Computed values

* AgCu4Mg3Zn (Fmm2): optB86b-vdW density of states within about 0.2 eV of the Fermi energy 0.286 states/eV per atom